Calculated properties

## rock salt AlN with Zn on 12.5% of the cation sites and Ti on 12.5% of the cation sites, stress-free, one quasi-random Al36Zn6Ti6N48 cell
LDA results
remark: not checked against measurements
lattice constant a: 4.073 Å